compound  space group  case  method  remark  Huang–Rhys S of the final charge state +2 after a vertical transition at the geometry of charge state +1  energy of the effective phonon mode at charge +2, 1D configuration coordinate for the +2/+1 transition [meV]  Huang–Rhys S of the final charge state +1 after a vertical transition at the geometry of charge state +2  energy of the effective phonon mode at charge +1, 1D configuration coordinate for the +2/+1 transition [meV]  FWHM at 0 K of the luminescence from electron capture by a centre of charge +2 [eV]
α-quartz SiO2  P3221  P on O's site, net spin 1 μB at charge +2 and 2 μB at charge +1, in a metastable form at charge +2  DFT-HSE06  it has rearranged away from the named sites; the spin is unsure; a lower electronic state was found; one vibration describes it poorly; such values missed their lab check  49  42  160  16  0.65